| compound | space group | case | method | remark | result |
|---|---|---|---|---|---|
| α-gallium(III) nitride | - | vacancy–Be complex (V<sub>Ga</sub>–Be<sub>Ga</sub>), charge -2, spin 1, about C1 symmetry, nucleus: Ga with 4 N at 1.92 to 1.99 Å, 3.74 Å from the atom with the most spin | PBEsol on HSE06 geometries | the isotropic part lacks core polarization | A<sub>iso</sub>(⁶⁹Ga) -38.5 MHz; ⁶⁹Ga anisotropic hyperfine parameter b (A∥ = a + 2b) 0.64 MHz |
| monoclinic hafnium dioxide | - | Sc–In complex (Sc<sub>Hf</sub>–In<sub>Hf</sub>), charge -1, spin 1/2, about C1 symmetry, nucleus: O with 2 Hf at 2.02 to 2.09 Å and 1 In at 2.10 Å, 2.67 Å from the atom with the most spin | PBEsol on HSE06 geometries | a lower, rearranged state exists | ¹⁷O isotropic hyperfine coupling constant -4.79 MHz; electron–nuclear dipolar coupling constant T for ¹⁷O (A∥ = A<sub>iso</sub> + 2T) -5.59 MHz; eQV_zz/h at the ¹⁷O nucleus -2.17 MHz; Voronoi spin population of the atom 0.034 electrons |
| alpha-aluminium oxide | R-3c | Zr–C complex (Zr<sub>Al</sub>–C<sub>O</sub>), charge -1, atom: C with 3 Al at 1.86 to 1.95 Å and 1 Zr at 1.96 Å, part of the defect | PBEsol ΔSCF on r2SCAN geometries | such values missed their lab check; less sure, as charge may have moved towards the hole | C 1s BE shift referenced to the carbon-on-aluminum defect with charge +1 -11.98 eV |
| a 2-atom Mn cluster on α-cristobalite SiO2(101) with 4.9 F per nm² | - | lowest form found, unreacted with the surface | rev-vdW-DF2 | the same calculation in r2SCAN+rVV10 missed its lab check; rests on an intact structure that is metastable against reacting with the surface | energy gain per atom on clustering of isolated adatoms (positive if clustering is favorable) 0.50 eV; dissociation energy for loss of one atom as an isolated adatom 1.01 eV; E<sub>b</sub> = (E<sub>slab</sub> + n E<sub>atom</sub> − E<sub>cluster</sub>/slab)/n 0.64 eV |